DFT results

Within HSE06, Al$_{48}$Ge$_{11}$O$_{94}$(CO$_{2}$) (space group C2/m, no. 12) is found to have a calculated band gap E$_{g}$ of 5.5 eV.
Within HSE06, TlSr$_{12}$Cu$_{11}$Sc$_{12}$Se$_{36}$ (space group Imm2, no. 44) is found to have a bandgap calculated with spin–orbit coupling (SOC) of 0.93 eV.
Within r²SCAN+D4, Zn$_{8}$MoP$_{8}$Se$_{7}$S$_{16}$ (space group Cm, no. 8) is found to have a net spin moment of 0.0 μB per atom.
Within r2SCAN, Sc$_{10}$Ge$_{3}$Te$_{3}$ (space group P$\bar{6}$2m, no. 189) is found to have a net spin moment of 0.2 μB per atom.